PBE+D3(BJ) gives a Ta-on-Nb substitution in LuNbSe4 (P-6m2, #187) (under -1% of biaxial strain in the (0001) plane, 1 in 4) an energy of substitution of 0.09 eV.